DFT results

[LDA] Ga3Al2P4As [Imm2], neutral Ga vacancy (next to 2 As and 2 P), 30-atom cell (remark: doubtful): net spin moment of the cell = 0.371 μB, largest spin moment on one atom = 0.037 μB
[PBEsol] CoZnO3 [R-3], Mg substituting for Zn, 1 in 8: calculated widest gap near the Fermi level = 0.543 eV, calculated gap between filled and empty levels = 0.000 eV